With rev-vdW-DF2//r2SCAN+rVV10, we obtain for the reaction C4H7O* → C3H7* + CO* at a full inhibitor layer of butanal (bound by butanal → C4H7O* + H*; 3.8 per nm²) on clean (001) surface of C54-type TiSi$_2$ (1.57 nm² periodic slab model) (remark: r2SCAN+rVV10 missed its lab check on layers' densities and losses; the products may lie far above their lowest places; the slab has a lower form) a reaction energy excluding product desorption of 1.30 eV.
Calculations on SiH$_2$CH$_3$(a) → CH$_3$(a) + SiH$_2$(a) at the Si-terminated CoSi$_2$(111) surface with RPBE//rev-vdW-DF2 (remark: not checked against measurements) yield a reaction energy relative to isolated adsorbed species, without coadsorbate interactions of 0.04 eV.
With rev-vdW-DF2//r2SCAN+rVV10, we obtain for the reaction HfCp2Cl2 → Hf(C5H5)2Cl* + Cl* (HfCp2Cl2 = dichlorobis(cyclopentadienyl)hafnium) at a full inhibitor layer of acetylacetone (enol) (bound by Hacac → C5H7O2* + ½ H2; 2.7 per nm²), less one molecule per cell, on clean Cu(111) (1.48 nm² periodic slab model) (remark: not checked against measurements; the inhibitors move aside, over an unknown barrier) a reaction energy to the adsorbed products, relative to the separated reactants of -0.09 eV.
Calculations on the reaction CH3CH2OH* → CH3CH2O* + H* on Mo(110) with r2SCAN+rVV10//rev-vdW-DF2 (remark: not checked against measurements) yield a reaction energy relative to isolated adsorbed species, without coadsorbate interactions of -1.72 eV.
With r2SCAN+rVV10//rev-vdW-DF2, we obtain for the reaction cyclo[CH2CHCHCHCHCH]* → C6H6* + H* on Rh(111) precovered with 7.9 CO per nm² (periodic surface cell of 1.01 square nanometres) (remark: not checked against measurements; the slab's lower magnetic state isn't used) a reaction energy relative to isolated adsorbed species, without coadsorbate interactions of -0.73 eV.
Calculations on the reaction O-[C5H13O2Si]* + Mo(NtBu)2(NMe2)2 → O-Mo(NtBu)2(NMe2)* + [C5H13O2Si]NMe2 (Mo(NtBu)2(NMe2)2 = bis(tert-butylimido)bis(dimethylamido)molybdenum) at a full inhibitor layer of trimethoxy(propyl)silane (bound by Si(nPr)(OMe)3 + H* → SiC5H13O2* + CH4O; 2.8 per nm²), less one molecule per cell, on amorphous SiO2 with 4.1 OH per nm² (1.45 nm² cell) with r2SCAN+rVV10 (remark: not checked against measurements; one patch of a glass that a learned potential made; the slab has a lower form) yield a reaction energy to the adsorbed products, relative to the separated reactants of 0.84 eV.
With rev-vdW-DF2//r2SCAN+rVV10, we obtain for the reaction O-H* + SiH3(NSi2H6) → O-SiH3* + disilazane (first ligand exchange) on hydroxylated monoclinic HfO2(-111), with 2.3 terminal OH and 2.3 bridging OH per nm² (1.31 nm² cell) (remark: not checked against measurements) an overall reaction energy at the best site found, separated reactants to separated products of -0.54 eV.
Calculations on the step from cyclo[CCH(O)CH$_2$CH$_2$CHCHCH$_2$CH$_2$]* and O* (initial state) to cyclo[CCH(O)CH$_2$CH$_2$CCHCH$_2$CH$_2$]* and OH* (final state) on the Ir(111) facet with RPBE//rev-vdW-DF2 (remark: not checked against measurements) yield a reaction energy relative to isolated adsorbed species, without coadsorbate interactions of -0.31 eV.
With RPBE//rev-vdW-DF2, we obtain for the reaction Al(N(CH3)2)(iPr-amd)* → Al(iPr-amd)* + N(CH3)2* on Al/Ni-terminated NiAl(110) (iPr-amd: N,N'-diisopropylacetamidinate) (remark: this method puts whole depositions too far uphill) a reaction energy relative to isolated adsorbed species, without coadsorbate interactions of 0.46 eV.
With optB88-vdW//r2SCAN+rVV10, we obtain for the reaction RuCp2 → C10H9Ru* + H* (by C-H scission, and then H2O leaves to the gas, taking the surface's OH with it; RuCp2 = bis(cyclopentadienyl)ruthenium) on Cu$_2$O(100) with 5.6 bridging OH/nm² (model of native copper oxide) (1.43 nm² periodic slab model) (remark: not checked against measurements; the gaseous product is hardly bound there) a reaction energy to the adsorbed products, relative to the separated reactants of 0.30 eV.
With rev-vdW-DF2, we obtain for the elementary step Rh(CH3CH(CH2)CH3)Cl2* → RhCl2* + CH3CH(CH2)CH3* over Al–Rh-terminated RhAl(110) (remark: this method puts whole depositions too far uphill) a reaction energy relative to isolated adsorbed species, without coadsorbate interactions of -0.16 eV.
With r2SCAN+rVV10//rev-vdW-DF2, we obtain for H atom transfer from adsorbed AlH$_3$Cl to the Al-terminated RuAl(100) surface, leaving AlH$_2$Cl* (remark: this method puts whole depositions too far uphill) a reaction energy relative to isolated adsorbed species, without coadsorbate interactions of 0.69 eV.